Simulation summary

Q: What does r²SCAN give for antifluorite diberyllium carbide (at 300 kelvin)?
A: The cutoff frequency for 50% of the phonon heat transport in 100 nm grains is 419 cm^-1 and the cutoff frequency for 90% of the phonon heat transport in 100 nm grains is 633 cm^-1.